With DFT-LDA, we obtain for orthorhombic Ge5C (No. 44) a density of states N(E) averaged over approximately EF ± 0.4 eV of 0.064 states/eV per atom and a Γ-point frequency of the computational cell's topmost phonon branch of 648.2 1/cm. With hybrid DFT (HSE06), we obtain for MgScB4 (Pmmm) (1 + 1 superlattice) a density of states N(E) averaged over approximately EF ± 0.4 eV of 0.148 states/eV per atom. With DFT (PBEsol), we obtain for Pt2CuAg5 (I4/mmm) a density of states N(E) averaged over approximately EF ± 0.4 eV of 0.355 states/eV per atom, a shear modulus (VRH average) of 43.96 GPa, a VRH Young's modulus of 120.8 GPa, a Γ-point frequency of the computational cell's topmost phonon branch of 210.7 1/cm, an energy relative to the composition-weighted average of PtCu3 and PtAg3 in their Pm-3m forms of 42.03 meV/atom and a νH of 0.374. With DFT (r2SCAN), we obtain for monoclinic Sc6As2PSe3 (No. 12) (+2.4% uniaxial strain along [100], other dimensions held) a density of states N(E) averaged over approximately EF ± 0.4 eV of 0.417 states/eV per atom, a strain energy Es of 6.256 meV/atom and a uniaxial tensile stress (negative in compression) of 4.035 GPa. Calculations on orthorhombic ScNi2Si2 (No. 69) with DFT (PBEsol) yield a density of states N(E) averaged over approximately EF ± 0.4 eV of 0.647 states/eV per atom, a shear modulus (VRH average) of 66.33 GPa, a VRH Young's modulus of 174.3 GPa, a νH of 0.314, a longitudinal sound velocity vl (polycrystalline) of 6.762 km s⁻¹ and a polycrystalline transverse sound velocity of 3.521 km s⁻¹. With optB88-vdW, we obtain for orthorhombic ZrTiPd (No. 63) a density of states N(E) averaged over approximately EF ± 0.4 eV of 0.803 states/eV per atom, a Γ-point frequency of the computational cell's topmost phonon branch of 263.7 1/cm and an energy relative to the composition-weighted average of Zr2Pd and Ti2Pd in their I4/mmm forms of 37.13 meV/atom. Calculations on monoclinic ordered Zr0.5Ti0.5W2Mo3 (No. 12) (on the lattice of ZrTiV4Mo6) with r2SCAN+SOC yield a density of states N(E) averaged over approximately EF ± 0.4 eV of 0.563 states/eV per atom. Calculations on tetragonal Zr4CuPdAs6 (No. 121) with DFT-LDA yield a density of states N(E) averaged over approximately EF ± 0.4 eV of 0.444 states/eV per atom. With DFT (r2SCAN), we obtain for tetragonal VRhPtZn (No. 119) a density of states N(E) averaged over approximately EF ± 0.4 eV of 0.590 states/eV per atom, a spin polarization near the Fermi level of 36.88 %, a Γ-point frequency of the computational cell's topmost phonon branch of 266.3 1/cm and a highest spin moment of any atom of 0.962 μ_B. With AM05, we obtain for triclinic Ta4Mo (No. 2) a density of states N(E) averaged over approximately EF ± 0.4 eV of 1.013 states/eV per atom. With r2SCAN+SOC, we obtain for monoclinic YZrSb2 (No. 12) a density of states N(E) averaged over approximately EF ± 0.4 eV of 0.475 states/eV per atom. With HISS+SOC, we obtain for trigonal Hf3SnSe5Te3 (No. 156) a density of states N(E) averaged over approximately EF ± 0.4 eV of 0.123 states/eV per atom. With rSCAN, we obtain for orthorhombic Ta2Au (No. 69) a density of states N(E) averaged over approximately EF ± 0.4 eV of 0.624 states/eV per atom. Calculations on Ir4Pt (I4/m) with LDA (VWN) yield a density of states N(E) averaged over approximately EF ± 0.4 eV of 1.075 states/eV per atom. With hybrid DFT (HSE06), we obtain for tetragonal SrRu2GeAs (No. 107) a density of states N(E) averaged over approximately EF ± 0.4 eV of 0.341 states/eV per atom and a Γ-point frequency of the computational cell's topmost phonon branch of 287.5 1/cm. Calculations on hexagonal FeS (No. 194) with AM05 yield a density of states N(E) averaged over approximately EF ± 0.4 eV of 1.167 states/eV per atom. With DFT-LDA, we obtain for beta-Nb2N (No. 162) a density of states N(E) averaged over approximately EF ± 0.4 eV of 0.445 states/eV per atom. With DFT (r2SCAN), we obtain for tetragonal TaWV2Ge2 (No. 99) a density of states N(E) averaged over approximately EF ± 0.4 eV of 0.618 states/eV per atom and a Γ-point frequency of the computational cell's topmost phonon branch of 334.0 1/cm. Calculations on triclinic SrCaN2H (No. 2) with hybrid DFT (HSE06) yield a density of states N(E) averaged over approximately EF ± 0.4 eV of 0.181 states/eV per atom and an energy relative to the composition-weighted average of Sr2N2H and Ca2N2H in their C2/c forms of 9.184 meV/atom. With vdW-DF-cx, we obtain for orthorhombic WTiMo2Te8 (No. 25) (at 1.5 GPa) a density of states N(E) averaged over approximately EF ± 0.4 eV of 0.451 states/eV per atom. Calculations on orthorhombic Fe3CoNi (No. 63) with SOGGA yield a density of states N(E) averaged over approximately EF ± 0.4 eV of 1.129 states/eV per atom, a spin polarization near the Fermi level of -36.41 % and a highest spin moment of any atom of 2.521 μ_B. Calculations on trigonal Sn2CGe (No. 156) with DFT (PBEsol) yield a density of states N(E) averaged over approximately EF ± 0.4 eV of 0.217 states/eV per atom, a shear modulus (VRH average) of 33.59 GPa, a VRH Young's modulus of 87.62 GPa, a second-order elastic constant C11 of 111.0 GPa, a second-order elastic constant C12 of 53.05 GPa and a second-order elastic constant C13 of 47.44 GPa. Calculations on Sn5Pb4Si3 (P3m1) with DFT (r2SCAN) yield a density of states N(E) averaged over approximately EF ± 0.4 eV of 0.191 states/eV per atom. Calculations on triclinic Ta2VRu3Co3Pt3 (No. 2) with DFT (PBEsol) yield a density of states N(E) averaged over approximately EF ± 0.4 eV of 0.792 states/eV per atom, a shear modulus (VRH average) of 168.5 GPa, a VRH Young's modulus of 424.3 GPa, a Γ-point frequency of the computational cell's topmost phonon branch of 262.1 1/cm, an energy relative to the composition-weighted average of VRuCoPt and TaRuCoPt in their Pmmm forms of 11.12 meV/atom and a νH of 0.259. With HSEsol, we obtain for tetragonal RuPt (No. 123) a density of states N(E) averaged over approximately EF ± 0.4 eV of 0.955 states/eV per atom. With BLYP, we obtain for cubic AuGeSb (No. 198) (remark: doubtful) a density of states N(E) averaged over approximately EF ± 0.4 eV of 0.383 states/eV per atom. With DFT (r2SCAN), we obtain for Ta5WLi4 (Cmmm) a density of states N(E) averaged over approximately EF ± 0.4 eV of 0.702 states/eV per atom, a Γ-point frequency of the computational cell's topmost phonon branch of 413.4 1/cm and an energy relative to the composition-weighted average of Ta3Li2 and W3Li2 in their I4/mmm forms of -46.50 meV/atom. With rev-vdW-DF2, we obtain for tetragonal ordered Hf2Ge0.5Si0.5 (No. 97) a density of states N(E) averaged over approximately EF ± 0.4 eV of 0.439 states/eV per atom. With DFT-LDA, we obtain for tetragonal VCu3 (No. 123) a density of states N(E) averaged over approximately EF ± 0.4 eV of 0.662 states/eV per atom. With r2SCAN+SOC, we obtain for orthorhombic SrMg2AuAg (No. 42) a density of states N(E) averaged over approximately EF ± 0.4 eV of 0.471 states/eV per atom. With hybrid DFT (HSE06), we obtain for monoclinic Sr2PdPtBi2 (No. 7) a density of states N(E) averaged over approximately EF ± 0.4 eV of 0.351 states/eV per atom, a shear modulus (VRH average) of 20.70 GPa, a VRH Young's modulus of 55.46 GPa, a νH of 0.340, a longitudinal sound velocity vl (polycrystalline) of 3.142 km s⁻¹ and a polycrystalline transverse sound velocity of 1.548 km s⁻¹. Calculations on orthorhombic BaSi (No. 62) with WC yield a density of states N(E) averaged over approximately EF ± 0.4 eV of 0.483 states/eV per atom.